Simulation summary

Calculations on a sheet of orthorhombic tin selenide (No. 62) (3 ML) with rev-vdW-DF2 yield an average nearest-neighbor distance ⟨dNN⟩ of 2.758 Å, a vertical distance between the top and bottom atoms of 14.59 Å and a mean layer spacing of 5.826 Å.
With LDA, we obtain for the (101̄1) surface plane of rhombohedral Mo₂N (dimolybdenum nitride) (No. 166) (9.8 Å thick) an average nearest-neighbor distance ⟨dNN⟩ of 2.073 Å, a separation of the film's two opposite outermost atomic planes of 8.025 Å and a shortest nearest-neighbor distance of 2.022 Å.
Calculations on a sheet of HfPtSe4 (C2/m) (2 layers) with PBE+D3(BJ) yield an average nearest-neighbor distance ⟨dNN⟩ of 2.573 Å, a vertical distance between the top and bottom atoms of 9.469 Å and a mean layer spacing of 5.962 Å.
Calculations on a sheet of HfSSe (P3m1) (2 layers) with PBE+D3(BJ) yield an average nearest-neighbor distance ⟨dNN⟩ of 2.582 Å, a vertical distance between the top and bottom atoms of 8.988 Å and a mean layer spacing of 5.953 Å.